Simulation summary

Formula  Symmetry  Theory  Density of states within about 0.4 eV of the Fermi level [states/eV per atom]
Ca2AuCu3Ge4  P-4m2  r2SCAN meta-GGA  0.362